DFT results

amorphous InGaZnO4, Ga atom (neighbours O at 1.82, 1.84 and 1.87 Å; H at 1.59 Å; nearest metal In at 2.87 Å; 1.59 Å from the defect) at an O vacancy holding one H (charge -1; as H on metal; the missing O was bonded to 1 In, 2 Ga and 1 Zn; nearest metals Ga at 1.8 Å, Ga at 2.1 Å, In at 2.3 Å, Zn at 2.4 Å and In at 3.7 Å); DFT-r2SCAN (remark: not checked against measurements; a learned potential made the glass; metals trap two of the electrons, and in HSE06 such forms are almost never as stable as charge +1; without the cell's charged background, about 0.2 eV higher per unit of positive charge; with the core hole its sign may differ); initial-state chemical shift of the Ga 1s binding energy from its mean in the defect-free film: -0.11 eV; Ga 1s binding energy shift in the initial-state approximation, relative to the same atom without the defect: 0.07 eV